a polar o-phase (Pca21) Hf0.5Zr0.5O2 (001) film with 6 layers of metal ions and vacuum on both sides (polar axis c, Hf and Zr in alternate planes, with 4 H2O taken up on each face and 1 × (H⁺ taken off on the positive face and H⁺ added on the negative face) per 26 Å² cell) was studied in r2SCAN on r2SCAN+rVV10 geometries (remark: not checked against measurements), where its surface energy σ (mean of both faces, relative to the crystal and free H2O at 0 K) equals -0.98 J m⁻², its energy with respect to the bulk monoclinic (P21/c) phase and isolated H2O at 0 K equals -215.6 meV per cation and its energy of the parent bulk crystal relative to the bulk monoclinic (P21/c) phase equals 55.3 meV per cation. CF2O(ads) on Co(0001) was studied in r2SCAN+rVV10//rev-vdW-DF2 (remark: the same calculation in rev-vdW-DF2 missed its lab check on binding energies), where its ΔG_ads (harmonic approximation, 200 °C, 10 Pa) equals 0.64 eV, its ΔG_ads (harmonic approximation, 300 °C, 10 Pa) equals 0.89 eV and its ΔG_ads (harmonic approximation, 400 °C, 10 Pa) equals 1.15 eV.